Calculated properties

formula, symmetry, case, theory, remark, result
MnAu3, -, "thin film exposing the (100) face, ~8 Å thick", HSE12s, -, spin polarisation of the electronic states near the Fermi level -27.24 %; maximum atom-resolved spin moment 4.721 μB
CaZnSbH, R3m, "S substituting for Sb, 1 in 8", GGA-PBEsol, -, energy of substitution -0.4 eV
Zr2WSi2, P4/mbm, "neutral point defect V_W, relative to the pure elements, supercell of 30 atoms", PET-OMAD-S (machine-learned potential), -, E_f 1.8 eV
Zr2Cr3Si, P63/mmc, "point defect Mn_Cr, 1/18 substitution", HSE, -, energy of substitution 0.3 eV
LaSc2Ni, P4/mmm, -, SevenNet-l3i5 (machine-learned potential), -, wavenumber of the lowest-lying optical phonon at the Brillouin zone centre (negative if imaginary) 25.09 cm-1
Hf4ZrCu, P4/mmm, -, MACE-MPA-0 (machine-learned potential), -, atomic volume 21 Å³/atom
Ba2N (dibarium nitride), R-3m, "(10-11) facet, film thickness 13.4 Å", r²SCAN, -, WF 2.0 eV
Hf8CN4, R-3m, "point defect Zr_Hf (3-fold site), 1/32 substitution", GGA-PBEsol, -, energy of substitution -0.1 eV
NbCoPb, F-43m, -, GGA-PBEsol, -, aggregate compressional wave velocity VP 4.725 km s⁻¹; shear sound speed (polycrystalline) 2.447 km s⁻¹; θD from elastic constants 312.1 K
OsSi2, Cmce, "Ru substituting for Os (site 2 of 2), 1 in 8", rVV10, doubtful: it includes the strain energy of another functional's geometry, energy of substitution -0.2 eV
Cs3KTe2Cl8I4, P-4m2, -, GGA-PBEsol, -, threshold energy for strong absorption (10 per micrometer) 2.101 eV; reflectivity at 589 nm 30.08 %; refractive index at 589 nm 3.353; imaginary refractive index (589 nm) 0.483; refractive index at 193 nm 2.221; imaginary refractive index (193 nm) 0.597
VRhAs, -, "thin film exposing the (100) face, roughly 12 Å in thickness, outermost As sites occupied by Sb", GGA-PBEsol, doubtful, DOS within ~0.2 eV of EF 0.724 states/eV per atom; spin polarisation of the electronic states near the Fermi level 13.04 %; maximum atom-resolved spin moment 0.935 μB